Computed values

When the Zr-Pd-Bi compound Zr3Pd4Bi4 [No. 215] is calculated with r2SCAN meta-GGA, the net magnetization is 0.0 μ_B/atom.
When Fm-3m Cu(111) on R-3c RhF3(0001), fit 3 is calculated with r²SCAN+rVV10 with HSE06 band edges (remark: this method failed a lab check: a barrier's change between two metals on one substrate), the n-SBH is 1.59 eV and the p-SBH is 1.61 eV.
When R-3m CuGaO2(01-12) on C2/m Ga2O3(100) is calculated with r²SCAN+rVV10, the work per unit area to separate the interface into two free surfaces is 1.69 J m-2, the shortest nearest-neighbour distance across the interface is 1.94 Å and the dipole-induced potential shift at the interface is 0.370 eV.
When hexagonal CdSe(0001)A on a rhombohedral Bi2Te2Se(0001) substrate is calculated with r²SCAN+rVV10, the work per unit area to separate the interface into two free surfaces is 0.142 J m-2, the shortest nearest-neighbour distance across the interface is 2.58 Å and the dipole-induced potential shift at the interface is 0.0684 eV.
We ran r²SCAN+rVV10 on cubic Ag(111) on a rhombohedral NaHoS2(0001) substrate, coincidence cell 2 and found that its shortest nearest-neighbour distance across the interface is 2.87 Å and its dipole-induced potential shift at the interface is 1.58 eV.
We ran r²SCAN+rVV10 on rhombohedral In6WO12(0001) on a rhombohedral MgPdF6(0001) substrate and found that its work per unit area to separate the interface into two free surfaces is 0.583 J m-2, its shortest nearest-neighbour distance across the interface is 1.98 Å and its dipole-induced potential shift at the interface is -1.80 eV.
We ran r²SCAN with hybrid band edges on amorphous Hf0.8Ba0.2O1.8 on GaN (remark: a learned potential made the glass) and found that its hole tunneling barrier is 1.06 eV.
When hexagonal AlB2(10-12) on a tetragonal AlInP2(100) [zincblende (110)] substrate is calculated with r²SCAN+rVV10 (remark: this method failed a lab check: work of separation), the work per unit area to separate the interface into two free surfaces is 1.32 J m-2.
We ran r²SCAN+rVV10 on tetragonal BaSrTi2O6(110) [perovskite (100)] on an orthorhombic ZnSb(100) substrate and found that its work per unit area to separate the interface into two free surfaces is 0.439 J m-2, its shortest nearest-neighbour distance across the interface is 1.99 Å and its dipole-induced potential shift at the interface is -0.804 eV.
We ran r²SCAN+rVV10 on cubic Cu(111) on a SnSe(010) [Cmcm] substrate (remark: this method failed a lab check: work of separation) and found that its work per unit area to separate the interface into two free surfaces is 1.13 J m-2.
We ran r2SCAN meta-GGA on CaEuAgSi3 [Fmmm] and found that its energy liberated by reaction with solid Al is 0.10 eV per Al atom and its first-step mass gain due to Al uptake is 31.6 %.
When cubic Sr3BiN(100) on a tetragonal WO3(001) substrate is calculated with r²SCAN+rVV10, the work per unit area to separate the interface into two free surfaces is 2.23 J m-2, the shortest nearest-neighbour distance across the interface is 2.04 Å and the dipole-induced potential shift at the interface is -4.32 eV.
We ran r²SCAN+rVV10 on hexagonal Mg(0001) on a tetragonal TaP(103) substrate and found that its work per unit area to separate the interface into two free surfaces is 1.69 J m-2, its shortest nearest-neighbour distance across the interface is 2.46 Å and its contact potential across the interface is -1.11 eV.
We ran r²SCAN+rVV10 with HSE06 band edges on cubic Cu(100) deposited on tetragonal Sr2TiO4(001) (remark: this method failed a lab check: a barrier's change between two metals on one substrate) and found that its n-SBH is 0.798 eV and its p-SBH is 2.74 eV.
When amorphous Al0.8Mg0.2O0.85N0.37 on 4H-SiC is calculated with r2SCAN meta-GGA (remark: a learned potential made the glass), the insulator mass density ρ is 2.83 g/cm3 and the electronic dielectric constant of the gate insulator is 3.10.
When tetragonal W2B(101) deposited on cubic NaI(100), coincidence cell 2 is calculated with r²SCAN+rVV10 with HSE06 band edges (remark: this method failed a lab check: a barrier's change between two metals on one substrate), the n-SBH is 1.25 eV and the p-SBH is 3.21 eV.